Simulation summary

Crystal  Symmetry  System  Functional  Result
RuPtPdCu  F-43m  -  r2SCAN+rVV10  volume 14.3 Å3/atom
Ni₃CoFe₄  No. 123  -  PET-OMat-S (machine-learned potential)  C44 106.5 GPa; ν (Hill average) 0.306; longitudinal wave velocity of the polycrystalline aggregate 5.462 km s⁻¹; polycrystalline shear wave velocity 2.886 km s⁻¹; Debye temperature (elastic) 429.3 K
Sc₂FeSi₂  No. 127  cell parameters taken from FeTi₂Si₂  OFR2  DOS within ~0.2 eV of EF 0.585 states/eV per atom; spin polarization P close to the Fermi level 2.16 %; maximum site-projected spin moment 0.917 Bohr magnetons
ZrHf₂Se₄Te₂  No. 164  -  vdW-DF2  volume 30.5 Å3/atom